Simulation summary

Calculations on Sc on Si's site next to interstitial O in 4H-SiC [P63mc] (4H polytype, charge +1, spin 1, on the quasi-cubic site of Si, about C1 symmetry, nucleus: Si with 1 O at 1.68 Å and 3 C at 1.84 to 1.86 Å, 2.63 Å from the atom with the most spin) with r2SCAN on HSE06 geometries (remark: the ground state is unsure; the isotropic part lacks core polarization) yield an isotropic ²⁹Si hyperfine coupling a of -17.2 MHz and an axial ²⁹Si hyperfine coupling b (A∥ = a + 2b) of -1.98 MHz.